First-principles data

- Mg8Au3Sn2 in Cmmm, (110) surface, 7.6 Å film: r2SCAN meta-GGA surface energy per unit area 0.66 J/m^2
- HfAuAg in P4/nmm, (100) surface, 5.1 Å film: HSE06 hybrid DFT (remark: doubtful: it includes the strain energy of another functional's geometry) surface energy per unit area 1.62 J/m^2
- Ti6In2N in P-3m1, (10-10) facet, 10.2 Å thick film: r2SCAN+D3(BJ)-ATM surface energy per unit area 1.94 J/m^2
- Pd6Au5In in Immm, (001) facet, 18.7 Å thick film: HSE06 hybrid DFT (remark: doubtful: it includes the strain energy of another functional's geometry) surface energy per unit area 1.21 J/m^2
- Cu2CdGeSSe3 in Cm, (010) facet, 16.0 Å thick film: r2SCAN meta-GGA surface energy per unit area 0.54 J/m^2
- SrMgNiGa in R3m, (11-20) facet, 8.5 Å thick film: HSE12s (remark: doubtful: it includes the strain energy of another functional's geometry) surface energy per unit area 0.81 J/m^2
- HfAu5 in Cmmm, (010) facet, 18.1 Å thick film: MS-PBEl (remark: doubtful: it includes the strain energy of another functional's geometry) surface energy per unit area 0.95 J/m^2
- TiNbRu2 in P4/mmm, (110) surface, 8.6 Å film: r2SCAN meta-GGA surface energy per unit area 2.41 J/m^2
- VPd2Ag in P4/mmm, (110) facet, 5.9 Å thick film: HSE06 hybrid DFT (remark: doubtful: it includes the strain energy of another functional's geometry) surface energy per unit area 1.48 J/m^2
- RhCoCuAl3 in Amm2, (010) facet, 4.1 Å thick film: MS-B86bl (remark: doubtful: it includes the strain energy of another functional's geometry) surface energy per unit area 1.78 J/m^2
- NbMo2 in I4/mmm, (001) surface, 9.5 Å film: DFT-LDA (remark: doubtful: it includes the strain energy of another functional's geometry) surface energy per unit area 4.09 J/m^2
- BaLaPd2Ga2 in P-3m1, (11-20) surface, 4.5 Å film: HSE06 hybrid DFT (remark: doubtful: it includes the strain energy of another functional's geometry) surface energy per unit area 0.79 J/m^2
- Ni4InSn6 in I-42m, (001) facet, 14.1 Å thick film: DFT (PBEsol) surface energy per unit area 0.62 J/m^2
- Co2Cu2Al in I4/mmm, (101) facet, 8.2 Å thick film: HSE06 hybrid DFT (remark: doubtful: it includes the strain energy of another functional's geometry) surface energy per unit area 1.30 J/m^2
- TiIr2In in P4/mmm, (110) surface, 10.5 Å film: optB86b-vdW (remark: doubtful: it includes the strain energy of another functional's geometry) surface energy per unit area 2.01 J/m^2
- PtPdSi4 in R-3m, (11-20) facet, 8.2 Å thick film: MS-B86bl (remark: doubtful: it includes the strain energy of another functional's geometry) surface energy per unit area 0.89 J/m^2
- HfCo2Ga5 in I4/mmm, (100) facet, 7.8 Å thick film: MACE-MPA-0 (machine-learned potential) surface energy per unit area 1.40 J/m^2
- AuGaS2 in R-3m, (11-20) surface, 3.6 Å film: SevenNet-0 (machine-learned potential) surface energy per unit area 0.05 J/m^2
- CuZn3Ga in Cmcm, (100) facet, 6.4 Å thick film: MS1 (remark: doubtful: it includes the strain energy of another functional's geometry) surface energy per unit area 0.91 J/m^2
- Te (tellurium) in P2_12_12_1, (010) facet, 12.7 Å thick film: DFT (PBEsol) surface energy per unit area 0.20 J/m^2
- Tl2HgGeTe4 in I-42m, (100) facet, 4.2 Å thick film: r2SCAN meta-GGA surface energy per unit area 0.23 J/m^2
- Pb2CdSSe2 in I4mm, (110) surface, 11.9 Å film: HSE06 hybrid DFT surface energy per unit area 0.11 J/m^2
- CoCu4Al5 in C2/m, (100) facet, 20.0 Å thick film: r2SCAN meta-GGA surface energy per unit area 1.80 J/m^2
- Sr2AlGeAs in P2_1/m, (010) facet, 12.8 Å thick film: r2SCAN meta-GGA surface energy per unit area 0.85 J/m^2